compound, space group, functional, result
NiIr8 intermetallic, #139, DFT (r2SCAN), states at the Fermi level per eV per atom of its element (Ni 3d) 1.08; states at the Fermi level per eV per atom of its element (Ir 5d) 1.01
C15 NbCr2, #227, DFT (r2SCAN), states at the Fermi level per eV per atom of its element (Nb 4d) 0.76; states at the Fermi level per eV per atom of its element (Cr 3d) 1.01
lanthanum nickel gallium silicide LaNi2GaSi, #129, DFT (r2SCAN), states at the Fermi level per eV per atom of its element (La 5d) 0.86; states at the Fermi level per eV per atom of its element (La 4f) 0.089; states at the Fermi level per eV per atom of its element (Ni 3d) 0.70; states at the Fermi level per eV per atom of its element (Ga 4s) 0.031; states at the Fermi level per eV per atom of its element (Ga 4p) 0.61; states at the Fermi level per eV per atom of its element (Si 3p) 0.57
Mo3OsBe8 intermetallic, #156, DFT (r2SCAN), states at the Fermi level per eV per atom of its element (Mo 4d) 0.61; states at the Fermi level per eV per atom of its element (Os 5d) 0.50
Ca2YAgAu2In3, #38, DFT (r2SCAN), states at the Fermi level per eV per atom of its element (Ca 3d) 0.57; states at the Fermi level per eV per atom of its element (Y 4d) 1.10; states at the Fermi level per eV per atom of its element (Ag 4d) 0.057; states at the Fermi level per eV per atom of its element (Au 5d) 0.066; states at the Fermi level per eV per atom of its element (In 5s) 0.050; states at the Fermi level per eV per atom of its element (In 5p) 0.64
La2Ir7 intermetallic, #194, DFT (r2SCAN), states at the Fermi level per eV per atom of its element (La 5d) 0.26; states at the Fermi level per eV per atom of its element (La 4f) 0.067; states at the Fermi level per eV per atom of its element (Ir 5d) 0.91
LaPdGa3 intermetallic, #107, DFT (r2SCAN), states at the Fermi level per eV per atom of its element (La 5d) 0.67; states at the Fermi level per eV per atom of its element (La 4f) 0.094; states at the Fermi level per eV per atom of its element (Pd 4d) 0.18; states at the Fermi level per eV per atom of its element (Ga 4s) 0.038; states at the Fermi level per eV per atom of its element (Ga 4p) 0.30
copper tin telluride Cu2SnTe4, #121, r2SCAN+rVV10, states at the Fermi level per eV per atom of its element (Cu 3d) 0.33; states at the Fermi level per eV per atom of its element (Sn 5s) 0.025; states at the Fermi level per eV per atom of its element (Sn 5p) 0.11; states at the Fermi level per eV per atom of its element (Te 5s) 0.012; states at the Fermi level per eV per atom of its element (Te 5p) 0.71
Sr2IrCuN, P4/mmm, DFT (r2SCAN), states at the Fermi level per eV per atom of its element (Sr 4d) 0.47; states at the Fermi level per eV per atom of its element (Ir 5d) 0.34; states at the Fermi level per eV per atom of its element (Cu 3d) 0.038; states at the Fermi level per eV per atom of its element (N 2p) 0.18
CoNi2Zn intermetallic, #65, DFT (r2SCAN), states at the Fermi level per eV per atom of its element (Co 3d) 0.98; states at the Fermi level per eV per atom of its element (Ni 3d) 0.63; states at the Fermi level per eV per atom of its element (Zn 3d) 0.011
Sc3Mg3In2 intermetallic, #6, DFT (r2SCAN), states at the Fermi level per eV per atom of its element (Sc 3d) 1.13; states at the Fermi level per eV per atom of its element (In 5s) 0.014; states at the Fermi level per eV per atom of its element (In 5p) 0.27
Sc3Ir4Al intermetallic, #47, DFT (r2SCAN), states at the Fermi level per eV per atom of its element (Sc 3d) 0.031; states at the Fermi level per eV per atom of its element (Ir 5d) 0.12; states at the Fermi level per eV per atom of its element (Al 3p) 0.044
TlBa6Te2I3, C2/m, r2SCAN+rVV10, states at the Fermi level per eV per atom of its element (Tl 6s) 0.00; states at the Fermi level per eV per atom of its element (Tl 6p) 1.63; states at the Fermi level per eV per atom of its element (Ba 5d) 0.36; states at the Fermi level per eV per atom of its element (Te 5s) 0.002; states at the Fermi level per eV per atom of its element (Te 5p) 0.037; states at the Fermi level per eV per atom of its element (I 5p) 0.029
Mg4Ga3 intermetallic, #176, DFT (r2SCAN), states at the Fermi level per eV per atom of its element (Ga 4s) 0.13; states at the Fermi level per eV per atom of its element (Ga 4p) 0.43
Y3Ge2S, #71, DFT (r2SCAN), states at the Fermi level per eV per atom of its element (Y 4d) 0.34; states at the Fermi level per eV per atom of its element (Ge 4s) 0.006; states at the Fermi level per eV per atom of its element (Ge 4p) 0.64; states at the Fermi level per eV per atom of its element (S 3p) 0.076
TiTaWIr intermetallic, #216, DFT (r2SCAN), states at the Fermi level per eV per atom of its element (Ti 3d) 0.17; states at the Fermi level per eV per atom of its element (Ta 5d) 0.15; states at the Fermi level per eV per atom of its element (W 5d) 0.16; states at the Fermi level per eV per atom of its element (Ir 5d) 0.093
Ti10Sn3Bi3 intermetallic, #189, DFT (r2SCAN), states at the Fermi level per eV per atom of its element (Ti 3d) 0.86; states at the Fermi level per eV per atom of its element (Sn 5s) 0.004; states at the Fermi level per eV per atom of its element (Sn 5p) 0.058; states at the Fermi level per eV per atom of its element (Bi 6s) 0.004; states at the Fermi level per eV per atom of its element (Bi 6p) 0.046
LaMg3Pd2, P6/mmm, DFT (r2SCAN), states at the Fermi level per eV per atom of its element (La 5d) 1.36; states at the Fermi level per eV per atom of its element (La 4f) 0.14; states at the Fermi level per eV per atom of its element (Pd 4d) 0.16
Ca2ZnAl intermetallic, #225, DFT (r2SCAN), states at the Fermi level per eV per atom of its element (Ca 3d) 0.42; states at the Fermi level per eV per atom of its element (Zn 3d) 0.008; states at the Fermi level per eV per atom of its element (Al 3p) 0.89
VRh2Zn, Fm-3m, DFT (r2SCAN), states at the Fermi level per eV per atom of its element (V 3d) 1.12; states at the Fermi level per eV per atom of its element (Rh 4d) 0.53; states at the Fermi level per eV per atom of its element (Zn 3d) 0.007
Sc4CTe2S, P2/m, DFT (r2SCAN), states at the Fermi level per eV per atom of its element (Sc 3d) 0.67; states at the Fermi level per eV per atom of its element (C 2p) 0.057; states at the Fermi level per eV per atom of its element (Te 5s) 0.004; states at the Fermi level per eV per atom of its element (Te 5p) 0.088; states at the Fermi level per eV per atom of its element (S 3p) 0.035
Ag2Mn2TaS6, C2/m, DFT (r2SCAN), states at the Fermi level per eV per atom of its element (Ag 4d) 0.057; states at the Fermi level per eV per atom of its element (Mn 3d) 0.37; states at the Fermi level per eV per atom of its element (Ta 5d) 0.20; states at the Fermi level per eV per atom of its element (S 3p) 0.24
Nb2VW3Mo6 intermetallic, #71, DFT (r2SCAN), states at the Fermi level per eV per atom of its element (Nb 4d) 0.33; states at the Fermi level per eV per atom of its element (V 3d) 0.52; states at the Fermi level per eV per atom of its element (W 5d) 0.29; states at the Fermi level per eV per atom of its element (Mo 4d) 0.36
Au5Zn2 intermetallic, #15, DFT (r2SCAN), states at the Fermi level per eV per atom of its element (Au 5d) 0.061; states at the Fermi level per eV per atom of its element (Zn 3d) 0.005